Relaxed structures from a DFT study of these cases:
- the reaction Ba* + NH3(g) → Ba(NH3)* at a top Ba atom (originally bonded to 7 F) on BaF2(111)
- the reaction Ba(NH3)* + 2 F* → Ba vacancy + BaF2(NH3)(g) at a top Ba atom (originally bonded to 7 F) on BaF2(111)
- the reaction Ba* + 2 F* → Ba vacancy + BaF2(g) at a top Ba atom (originally bonded to 7 F) on BaF2(111)
- the reaction Ba* + 2 F* + NH3(g) → Ba vacancy + BaF2(NH3)(g) at a top Ba atom (originally bonded to 7 F) on BaF2(111)
- the etch reaction BaF2(s) + NH3(g) → BaF2(NH3)(g) of bulk BaF2 (Fm-3m)
- a top Ba atom (originally bonded to 7 F) carrying 1 NH3 on BaF2(111)

They can include metastable forms and reference structures, such as a clean host or a free molecule. Learned potentials proposed many of the starting structures, and made any amorphous part.

A slab (27 Ba, 54 F, 3 H and 1 N atoms), relaxed in r2SCAN+rVV10 with the first 18 atoms held:
85
Lattice="13.0726 0 0 6.5363 11.3212 0 0 0 27.5" pbc="T T F"
F 0 -0.001 6
F 4.357 -0.001 6
F 8.715 -0.001 6
F 2.179 3.773 6
F 6.536 3.773 6.001
F 10.894 3.773 6.001
F 4.357 7.547 6.001
F 8.715 7.547 6.001
F 13.072 7.547 6
Ba 4.357 2.515 6.801
Ba 8.715 2.515 6.802
Ba 13.072 2.515 6.801
Ba 6.536 6.289 6.801
Ba 10.893 6.289 6.801
Ba 15.251 6.289 6.801
Ba 8.715 10.063 6.801
Ba 13.072 10.063 6.801
Ba 17.43 10.063 6.801
F 2.179 1.257 7.706
F 6.535 1.257 7.706
F 10.894 1.258 7.705
F 4.357 5.031 7.709
F 8.716 5.031 7.705
F 13.071 5.03 7.705
F 6.535 8.805 7.711
F 10.893 8.805 7.705
F 15.252 8.805 7.711
F 4.357 2.515 9.436
F 8.714 2.515 9.435
F 13.073 2.515 9.435
F 6.539 6.288 9.436
F 10.894 6.29 9.437
F 15.249 6.287 9.436
F 8.713 10.063 9.438
F 13.073 10.062 9.437
F 17.43 10.066 9.437
Ba 2.179 1.257 10.346
Ba 6.535 1.257 10.344
Ba 10.894 1.258 10.344
Ba 8.715 5.031 10.345
Ba 13.073 5.031 10.345
Ba 10.893 8.807 10.344
Ba 4.357 5.036 10.353
Ba 6.529 8.802 10.356
Ba 15.259 8.801 10.355
F 4.358 7.543 11.247
F 0 0.001 11.26
F 4.356 0 11.26
F 8.714 0.001 11.258
F 2.177 3.772 11.26
F 6.537 3.772 11.259
F 10.894 3.772 11.255
F 8.713 7.549 11.259
F 13.074 7.549 11.257
F 2.179 1.255 12.991
F 6.533 1.253 12.987
F 10.894 1.258 12.985
F 4.356 5.022 12.999
F 8.724 5.027 12.982
F 13.066 5.027 12.984
F 6.523 8.816 13.008
F 10.895 8.811 12.986
F 15.265 8.813 13.007
Ba 4.357 -0.001 13.895
Ba 8.71 0.008 13.886
Ba 13.075 0.007 13.89
Ba 6.538 3.77 13.891
Ba 10.894 3.775 13.89
Ba 15.249 3.772 13.895
Ba 8.717 7.548 13.887
Ba 13.072 7.548 13.884
Ba 4.362 7.52 13.951
F 4.358 2.51 14.704
F 8.716 2.516 14.702
F 13.071 2.516 14.706
F 6.578 6.266 14.684
F 10.894 6.292 14.699
F 15.208 6.271 14.699
F 8.713 10.064 14.709
F 13.076 10.063 14.713
F 17.424 10.14 14.792
H 17.298 9.072 16.567
N 17.26 8.088 16.826
H 16.356 7.906 17.244
H 4.887 7.92 17.538

A slab (27 Ba, 54 F, 3 H and 1 N atoms), relaxed in r2SCAN+rVV10 with the first 18 atoms held:
85
Lattice="13.0726 0 0 6.5363 11.3212 0 0 0 27.5" pbc="T T F"
F 0 -0.001 6
F 4.357 -0.001 6
F 8.715 -0.001 6
F 2.179 3.773 6
F 6.536 3.773 6.001
F 10.894 3.773 6.001
F 4.357 7.547 6.001
F 8.715 7.547 6.001
F 13.072 7.547 6
Ba 4.357 2.515 6.801
Ba 8.715 2.515 6.802
Ba 13.072 2.515 6.801
Ba 6.536 6.289 6.801
Ba 10.893 6.289 6.801
Ba 15.251 6.289 6.801
Ba 8.715 10.063 6.801
Ba 13.072 10.063 6.801
Ba 17.43 10.063 6.801
F 2.176 1.259 7.701
F 6.537 1.258 7.708
F 10.892 1.256 7.714
F 4.358 5.03 7.703
F 8.715 5.03 7.708
F 13.073 5.032 7.713
F 6.536 8.805 7.702
F 10.894 8.803 7.708
F 15.251 8.805 7.705
F 4.357 2.513 9.434
F 8.716 2.514 9.44
F 13.063 2.52 9.441
F 6.54 6.287 9.433
F 10.895 6.289 9.44
F 15.251 6.288 9.438
F 8.716 10.064 9.434
F 13.074 10.061 9.436
F 17.43 10.063 9.437
Ba 2.168 1.264 10.334
Ba 4.359 5.024 10.337
Ba 8.717 5.029 10.35
Ba 6.543 8.806 10.337
Ba 15.25 8.805 10.347
Ba 6.541 1.254 10.353
Ba 10.884 1.253 10.362
Ba 13.071 5.041 10.361
Ba 10.898 8.803 10.352
F 4.345 0.006 11.238
F 4.369 7.54 11.239
F 6.538 3.776 11.257
F 10.898 3.771 11.273
F 15.25 3.778 11.257
F 8.713 7.543 11.257
F 13.079 7.557 11.281
F 15.246 11.31 11.283
F 19.604 11.319 11.256
F 10.878 1.238 13.011
F 2.147 1.277 12.971
F 6.537 1.273 12.985
F 4.358 5.028 12.981
F 8.721 5.027 12.994
F 13.082 5.054 13.011
F 6.54 8.806 12.98
F 10.879 8.796 12.984
F 15.287 8.784 12.982
Ba 4.319 0.022 13.862
Ba 13.069 0.005 13.891
Ba 6.544 3.761 13.893
Ba 10.894 3.772 13.903
Ba 15.245 3.776 13.892
Ba 4.393 7.526 13.851
Ba 8.728 7.546 13.893
Ba 13.091 7.592 13.938
Ba 15.221 11.28 13.942
F 12.975 10.117 14.569
F 4.347 2.527 14.692
F 8.715 2.502 14.712
F 13.071 2.517 14.704
F 6.545 6.283 14.69
F 10.905 6.295 14.711
F 8.7 10.066 14.693
F 15.29 6.266 14.768
F 17.475 10.041 14.765
H 15.423 7.762 16.123
H 16.258 9.188 16.125
N 15.355 8.759 16.324
H 15.186 8.856 17.318

A slab (27 Ba, 54 F, 3 H and 1 N atoms), relaxed in r2SCAN+rVV10 with the first 18 atoms held:
85
Lattice="13.0726 0 0 6.5363 11.3212 0 0 0 27.5" pbc="T T F"
F 0 -0.001 6
F 4.357 -0.001 6
F 8.715 -0.001 6
F 2.179 3.773 6
F 6.536 3.773 6.001
F 10.894 3.773 6.001
F 4.357 7.547 6.001
F 8.715 7.547 6.001
F 13.072 7.547 6
Ba 4.357 2.515 6.801
Ba 8.715 2.515 6.802
Ba 13.072 2.515 6.801
Ba 6.536 6.289 6.801
Ba 10.893 6.289 6.801
Ba 15.251 6.289 6.801
Ba 8.715 10.063 6.801
Ba 13.072 10.063 6.801
Ba 17.43 10.063 6.801
F 2.177 1.257 7.708
F 6.537 1.258 7.708
F 10.894 1.259 7.708
F 4.358 5.031 7.706
F 8.713 5.03 7.713
F 13.073 5.03 7.713
F 6.535 8.806 7.702
F 10.894 8.801 7.701
F 15.251 8.806 7.703
F 4.357 2.517 9.435
F 8.714 2.518 9.441
F 13.072 2.517 9.439
F 6.537 6.289 9.436
F 10.893 6.278 9.442
F 15.251 6.289 9.438
F 8.717 10.063 9.434
F 13.07 10.063 9.435
F 17.429 10.066 9.433
Ba 10.892 1.261 10.349
Ba 4.358 5.03 10.345
Ba 6.541 8.81 10.337
Ba 10.895 8.792 10.335
Ba 15.247 8.81 10.338
Ba 2.179 1.261 10.352
Ba 6.534 1.263 10.354
Ba 8.706 5.025 10.363
Ba 13.08 5.025 10.361
F 17.43 7.561 11.239
F 10.894 11.306 11.238
F 8.718 0 11.257
F 13.068 0 11.257
F 2.19 3.773 11.28
F 6.523 3.775 11.283
F 10.894 3.779 11.273
F 8.711 7.544 11.257
F 13.078 7.543 11.258
F 2.164 1.248 12.983
F 6.55 1.252 12.986
F 10.892 1.265 12.993
F 8.69 5.028 13.013
F 13.097 5.029 13.011
F 4.358 5.074 12.98
F 6.539 8.809 12.98
F 10.897 8.767 12.972
F 15.25 8.806 12.982
Ba 8.709 0.013 13.893
Ba 13.078 0.011 13.892
Ba 2.226 3.766 13.934
Ba 6.484 3.77 13.943
Ba 10.893 3.774 13.904
Ba 8.719 7.542 13.89
Ba 13.074 7.539 13.894
Ba 17.431 7.586 13.852
Ba 10.895 11.276 13.861
F 4.354 2.403 14.57
F 8.704 2.522 14.712
F 13.083 2.522 14.71
F 10.896 6.287 14.707
F 8.711 10.049 14.693
F 13.079 10.048 14.694
F 17.43 10.074 14.691
F 6.544 6.343 14.766
F 15.254 6.329 14.771
H 3.548 5.691 16.125
H 5.201 5.713 16.138
N 4.381 5.135 16.319
H 4.375 4.918 17.308

A molecule (1 Ba, 2 F, 3 H and 1 N atoms), relaxed in r2SCAN+rVV10:
7
pbc="F F F"
Ba 0.465 -0.502 -1.736
F -1.336 0.127 -2.872
F 0.127 -2.004 -0.061
N 0.26 0.642 0.899
H 0.964 0.976 1.545
H 0.121 -0.356 1.081
H -0.601 1.117 1.144

A molecule (1 Ba, 2 F, 3 H and 1 N atoms), relaxed in r2SCAN+rVV10:
7
pbc="F F F"
Ba 1.326 1.255 0.705
F -0.796 1.786 1.205
F 1.563 0.98 -1.502
N -0.303 -0.936 0.048
H -1.112 -0.369 0.289
H -0.545 -1.906 0.201
H -0.134 -0.811 -0.946
